Simulation summary

LaNi2As2 (space group I4/mmm) / DFT (r2SCAN) / calculated band-gap energy: 0.00 eV
GeAs4Se8 (space group F-43m, #216) / r2SCAN+rVV10 / calculated band-gap energy: 0.55 eV
UB4O8 (space group C2/c, #15) / r2SCAN+U / calculated band-gap energy: 1.35 eV
Sr5BiNi2O10 (space group I4/mmm, #139) / DFT (r2SCAN) / calculated band-gap energy: 0.00 eV
SnV3O8 (space group Cm, #8) / r2SCAN+U / calculated band-gap energy: 0.49 eV
A-site-ordered perovskite ErCu3Fe4O12 / r2SCAN+U (remark: 4f levels left out) / calculated band-gap energy: 0.95 eV
YNiO3 (space group Pnma, #62) / r2SCAN+U / calculated band-gap energy: 0.00 eV
cubic PbTiO3 / DFT (r2SCAN) / calculated band-gap energy: 1.92 eV
MgCd4Te5 (space group I-4m2, #119) / r2SCAN+rVV10 / calculated band-gap energy: 1.47 eV
Ce2Ac2O7 (space group Fd-3m, #227) / DFT (r2SCAN) / calculated band-gap energy: 2.55 eV
AmOBr (space group P4/nmm) / r2SCAN+rVV10 / calculated band-gap energy: 0.00 eV
Ba4Cu3ScO9 (space group Pm-3n, #223) / DFT (r2SCAN) / calculated band-gap energy: 0.00 eV
Ruddlesden–Popper SrDy2Al2O7 / DFT (r2SCAN) (remark: 4f levels left out) / calculated band-gap energy: 4.54 eV
Sr5Au2O8 (space group I4/mmm, #139) / DFT (r2SCAN) / calculated band-gap energy: 1.73 eV
In3AsO7 (space group C222_1, #20) / DFT (r2SCAN) / calculated band-gap energy: 1.53 eV
Sr2CoO2Cl2 (space group I4/mmm, #139) / r2SCAN+U / calculated band-gap energy: 2.88 eV
Ba2CeSbO6 (space group C2/m, #12) / r2SCAN+U / calculated band-gap energy: 1.74 eV
HgCd2Se2S (space group Cmc2_1, #36) / r2SCAN+rVV10 / calculated band-gap energy: 0.66 eV
Mg2ZnS3 (space group Cc) / DFT (r2SCAN) / calculated band-gap energy: 3.60 eV
FeOF (space group Pmn2_1, #31) / r2SCAN+U / calculated band-gap energy: 2.81 eV
La3Si2O8Cl (space group C2/c) / DFT (r2SCAN) / calculated band-gap energy: 5.30 eV
ZnGaAlTe4 (space group I-4, #82) / r2SCAN+rVV10 / calculated band-gap energy: 1.50 eV
CaAl2Si6O16 (space group P1, #1) / DFT (r2SCAN) / calculated band-gap energy: 5.26 eV
KTlO (space group C2/m, #12) / r2SCAN+rVV10 / calculated band-gap energy: 1.45 eV
BaYZn3GaO7 (space group P6_3mc, #186) / DFT (r2SCAN) / calculated band-gap energy: 2.86 eV
Tl2HgSiSe4 (space group I-42m, #121) / r2SCAN+rVV10 / calculated band-gap energy: 1.11 eV
K2CoV2O7 (space group P-421m) / r2SCAN+U / calculated band-gap energy: 2.74 eV
GdP5 (space group P2_1/m, #11) / DFT (r2SCAN) / calculated band-gap energy: 0.27 eV
Ba2SnSe3F2 (space group Pnma, #62) / r2SCAN+rVV10 / calculated band-gap energy: 2.19 eV [experiment: Ba2SnSe3F2 (orthorhombic): band gap 2.49 eV]
Al2V4O9 (space group C2/c, #15) / r2SCAN+U / calculated band-gap energy: 0.89 eV
Sr2YCu2GaO7 (space group Ima2) / DFT (r2SCAN) / calculated band-gap energy: 0.47 eV
CdGe2O5 (space group P-1, #2) / DFT (r2SCAN) / calculated band-gap energy: 2.45 eV